Calculated properties

With PET-OMat-S (machine-learned potential), we obtain for orthorhombic Ca2Rh (Pnma, #62) a bulk modulus of 42 GPa.
With MACE-MPA-0 (machine-learned potential), we obtain for orthorhombic Pt5Al6 (Immm, #71) a Hill-averaged shear modulus GH of 46.77 GPa, a Young's modulus E in the Hill approximation of 128.3 GPa, a ν_VRH of 0.371, a vL (polycrystal) of 4.511 km s⁻¹, a transverse sound velocity vt of the polycrystalline aggregate of 2.041 km s⁻¹ and an elastic Debye temperature θD of 276.1 K.
With HSE06, we obtain for orthorhombic H4PdO2I2 (Pmna, #53) (at 2.5 GPa) a calculated smallest valence-to-conduction band gap at the same k-point of 1.697 eV and a median photon energy hν for optical transitions of 4.494 eV.
With MACE-MPA-0 (machine-learned potential), we obtain for trigonal IrAgCu2Al4 (P3m1, #156) a lowest zone-center optical phonon frequency (negative if imaginary) of 59.39 cm^-1.
Calculations on HfNb4N5 (C2/m) with WC yield a near-Fermi-level density of states (DOS, window half-width ≈ 0.2 eV) of 0.374 states/eV per atom.
As measured, unstrained HfO2 (phase not stated) has a band gap of 5.93 eV. With WC, we obtain for orthorhombic-II HfO2 (biaxially strained by +1.5% in the (001) plane) a calculated band gap of 3.39 eV.
With r2SCAN, we obtain for Rb2NaMnH6 (P-3m1) (remark: doubtful) a harmonic mean of the directional hole effective masses of 5.481 mₑ.
Calculations on hexagonal Ti2HfC (P6_3/mmc, #194) with OFR2 yield a volume of 15.1 Å^3/atom.
Calculations on WRuNi2 (I4/mmm) with r2SCAN yield a near-Fermi-level density of states (DOS, window half-width ≈ 0.2 eV) of 1.059 states/eV per atom and a Fermi velocity averaged over the Fermi surface of 2.501 10⁵ m/s.
Calculations on cubic ScInBr6 (Fm-3m, #225) with HSE06 yield a volume of 37.6 Å^3/atom.
With MS-B86bl, we obtain for monoclinic Pd2PtC2 (C2, #5) (biaxially strained by -1.5% in the (010) plane) a near-Fermi-level density of states (DOS, window half-width ≈ 0.2 eV) of 0.423 states/eV per atom.
Calculations on tetragonal Ni8Al (I4/mmm, #139) (at the lattice parameters of Cr8Al) with r2SCAN yield a magnetic moment of 0.37 μB per atom.